{"compound": "SrV₂O₅ (0 1 1) surface", "space_group": "Pmmn, No. 59", "method": "DFT (r2SCAN)", "ionization potential (IP) [eV]": 3.94}
{"compound": "CdVO3Cl", "space_group": "Pnma", "system": "(100) surface", "method": "r2SCAN+rVV10", "ionization potential (IP) [eV]": 6.85}
{"compound": "TiSi₂O₆ (1 1 0) surface", "space_group": "C2/c, No. 15", "method": "DFT (r2SCAN)", "ionization potential (IP) [eV]": 7.76}
{"compound": "Lu₃YN₄ (0001) surface", "space_group": "P6₃/mmc, No. 194", "method": "DFT (r2SCAN)", "ionization potential (IP) [eV]": 3.79}
{"compound": "Ca₇Mg₂Sb₂Te₆ (112̄0) surface", "space_group": "R3̄m, No. 166", "method": "r2SCAN+rVV10", "ionization potential (IP) [eV]": 3.77}
{"compound": "GaSbO4", "space_group": "I41md", "system": "(100) surface", "method": "DFT (r2SCAN)", "ionization potential (IP) [eV]": 8.05}
{"compound": "Y₂Mg₃ONSe₃Br (1 1 3̄) surface", "space_group": "P2₁/m, No. 11", "method": "r2SCAN+rVV10", "ionization potential (IP) [eV]": 4.75}
{"compound": "MgBeTe₂ (1 0 2) surface", "space_group": "I4̄2d, No. 122", "method": "r2SCAN+rVV10", "ionization potential (IP) [eV]": 5.75}
{"compound": "MgBePtO₄ (1 0 0) surface", "space_group": "Pnma, No. 62", "method": "DFT (r2SCAN)", "ionization potential (IP) [eV]": 4.65}
{"compound": "TiO2", "space_group": "Pbca", "system": "(411) surface", "method": "DFT (r2SCAN)", "ionization potential (IP) [eV]": 7.52, "expt.": "TiO2 (phase not stated): ionisation energy 7.3 eV"}
{"compound": "zinc titanium nitride (1 0 2̄) surface", "space_group": "P2₁, No. 4", "method": "r2SCAN+rVV10", "ionization potential (IP) [eV]": 4.65}
{"compound": "rubidium perrhenate (0 1 0) surface", "space_group": "Pbcn, No. 60", "method": "DFT (r2SCAN)", "ionization potential (IP) [eV]": 7.79}
{"compound": "wurtz-stannite Li₂CdSiS₄ (0 1 0) surface", "method": "DFT (r2SCAN)", "ionization potential (IP) [eV]": 6.15}
{"compound": "ordered Mg₀.₈Hg₀.₂S (1 3 0) surface", "space_group": "I4/m, No. 87", "method": "r2SCAN+rVV10", "ionization potential (IP) [eV]": 5.31}
{"compound": "Al₄Mo₂O₉ (011̄2) surface", "space_group": "P3̄c1, No. 165", "method": "DFT (r2SCAN)", "ionization potential (IP) [eV]": 4.53}
{"compound": "Nd7VO4Se8", "space_group": "Pbam", "system": "(010) surface", "method": "DFT (r2SCAN)", "remark": "4f levels left out", "ionization potential (IP) [eV]": 5.05}
{"compound": "Aurivillius-phase Bi₂W₂O₉ (3 1 0) surface", "space_group": "Pbcn, No. 60", "method": "DFT (r2SCAN)", "ionization potential (IP) [eV]": 7.32}
{"compound": "Ba₂OTe (0 0 1) surface", "space_group": "P4/nmm, No. 129", "method": "r2SCAN+rVV10", "ionization potential (IP) [eV]": 4.08}
{"compound": "Ba₃Ir₂O₉ (011̄2) surface", "space_group": "R3̄c, No. 167", "method": "DFT (r2SCAN)", "ionization potential (IP) [eV]": 5.25}
{"compound": "Hf₂TaO₂N₃ (1 1 0) surface", "space_group": "Cmcm, No. 63", "method": "DFT (r2SCAN)", "ionization potential (IP) [eV]": 5.78}
{"compound": "LuHf₂ZrN₅ (1 3 0) surface", "space_group": "Cmcm, No. 63", "method": "DFT (r2SCAN)", "ionization potential (IP) [eV]": 3.74}
{"compound": "Al2Cr2V2O9", "space_group": "P-3c1", "system": "(01-12) surface", "method": "DFT (r2SCAN)", "ionization potential (IP) [eV]": 4.21}
{"compound": "MgAl₂GeAs₄ (1 0 2) surface", "space_group": "I4̄2m, No. 121", "method": "DFT (r2SCAN)", "ionization potential (IP) [eV]": 5.45}
{"compound": "thallium(I) tungstate (0001) surface", "space_group": "P3̄m1, No. 164", "method": "r2SCAN+rVV10", "ionization potential (IP) [eV]": 5.64}
{"compound": "yttrium oxytelluride (0 0 1) surface", "space_group": "I4/mmm, No. 139", "method": "r2SCAN+D4", "ionization potential (IP) [eV]": 6.14}
{"compound": "HfSnO₄ (5 0 1) surface", "space_group": "P2/m, No. 10", "method": "DFT (r2SCAN)", "ionization potential (IP) [eV]": 7.65}
{"compound": "SbSiTe₃ (0001) surface", "space_group": "R3̄, No. 148", "method": "r2SCAN+D4", "ionization potential (IP) [eV]": 4.95}
{"compound": "CdHAsTeO6", "space_group": "P21", "system": "(001) surface", "method": "r2SCAN+rVV10", "ionization potential (IP) [eV]": 6.99}
{"compound": "W3TeS5", "space_group": "C2/m", "system": "(001) surface", "method": "DFT (r2SCAN)", "ionization potential (IP) [eV]": 4.14}
{"compound": "Cd₂TaNbO₇ (0 1 0) surface", "space_group": "Imma, No. 74", "method": "DFT (r2SCAN)", "ionization potential (IP) [eV]": 6.18}
{"compound": "Na2TeO3", "space_group": "P21/c", "system": "(100) surface", "method": "r2SCAN+rVV10", "ionization potential (IP) [eV]": 4.92}
{"compound": "GaVO4", "space_group": "P-1", "system": "(01-1) surface", "method": "DFT (r2SCAN)", "ionization potential (IP) [eV]": 7.40}